We ran r²SCAN on one additional O atom incorporated in an amorphous W2N matrix (mean over cells, at the highest saddle of the easiest endless path) (remark: a learned potential made the glass) and found that its distance from O to the nearest host atom is 1.94 Å and its coordination number of O is 3.3.
When one additional O atom incorporated in an amorphous Ti35Si22N43 matrix (mean over cells, at the highest saddle of the easiest endless path) is calculated with r²SCAN (remark: a learned potential made the glass), the distance from O to the nearest host atom is 1.79 Å and the coordination number of O is 3.3.